crystal; symmetry; system; method; remark; result
LiCu2F6; P321, no. 150; -; LAK; doubtful: it includes the strain energy of another functional's geometry; formation energy -2.24 eV per atom
Cd4Zn2S3Te3; Cm; -1% biaxial strain in the (001) plane; DFT (PBEsol); -; "energy relative to the unstrained cell 1.839 meV/atom; mean in-plane stress, positive in tension -1.013 GPa"
K2CdGeTe4; I-42m, no. 121; -; DFT (PBEsol); -; hole mass (harmonic mean over directions) 0.604 m_e
ordered GeSe0.5Te0.5; -; 2D sheet; MS0; doubtful: the cell isn't fully relaxed; electron affinity 3.54 eV